First-principles data

With MACE-MPA-0 (machine-learned potential), we obtain for HfZrCu6 in R-3 an elastic constant C44 of 25.71 GPa, a Poisson's ratio (Hill average) of 0.376, a longitudinal speed of sound in a polycrystal of 4.405 km/s, a transverse speed of sound in a polycrystal of 1.962 km/s and an elastic Debye temperature of 269.5 K.
Calculations on CsRbPdH4 in P-4n2 with DFT (PBEsol) (remark: doubtful) yield a hole mass (harmonic mean over directions) of 7.987 m_e.
With r2SCAN meta-GGA, we obtain for a Zn atom occupying a Si lattice site in FeAl3Si2 in Pbcn (sublattice concentration 1/8) (remark: doubtful: the average over energy may be far from the value at the Fermi level itself, and can even change the other way) a density of states within about 0.4 eV of the Fermi level of 0.261 states/eV per atom.
Calculations on Zr3TiSe8 in R-3m with HSE06+D3 yield a volume of 26 Å³/atom.
With PET-OMAD-S (machine-learned potential), we obtain for CdSn2ZnTe4 in P-1 a volume of 28 Å³/atom.
With SevenNet-l3i5 (machine-learned potential), we obtain for the (010) surface of FeBi2F8 in C2/m (3.7 Å film) a surface energy of 0.3 J/m2.
With PET-MAD-S 1.6 (machine-learned potential), we obtain for Ti substituting for V (10-fold site) in VNi in Pnma (1 in 16) a substitution energy of -0.6 eV.
Calculations on Mg3Al2Pb10S15 in Cm (far configuration) with rev-vdW-DF2 (remark: doubtful: it includes the strain energy of another functional's geometry) yield an interaction energy of the pair (negative for attraction) of -0.050 eV.
Calculations on ZrSiO4 in I41/amd with BEEF-vdW yield a calculated widest gap near the Fermi level of 4.715 eV and a calculated gap between filled and empty levels of 4.715 eV. Measurements on ZrSiO4 (I41/amd) find a band gap of 6.5 eV (body-centred tetragonal, approximate).
With r2SCAN meta-GGA, we obtain for a Sb atom occupying a Bi lattice site in cubic K3Bi in Fm-3m (sublattice concentration 1/8) a substitution energy of -0.2 eV.
With DFT (PBEsol), we obtain for a (001)-oriented film of Ag2In (thickness ≈ 12 Å, indexed as {0001} in the underlying hexagonal cell, Sn substituted for the outermost In) a density of states within about 0.2 eV of the Fermi level of 0.319 states/eV per atom.
With SevenNet-l3i5 (machine-learned potential), we obtain for the neutral Np vacancy in NpS in Pm-3m (Np-rich environment, 32 atoms per supercell) a defect formation energy of -0.7 eV.
Calculations on Ta2Nb3Au in Cmmm with SevenNet-l3i5 (machine-learned potential) yield an energy of formation of 0.0 eV/atom.
Calculations on B8As3P5 in Cm with HSE06 hybrid DFT yield an energy of formation of -0.3 eV/atom.
With HISS, we obtain for Rh substituting for Nb (8-fold site) in Nb5Si3 in P63/mcm (1 in 20) a density of states within about 0.4 eV of the Fermi level of 0.491 states/eV per atom.
With HISS, we obtain for the GaAlP2(001) surface in P21/m (12.9 Å thick film) an electron affinity of 3.6 eV.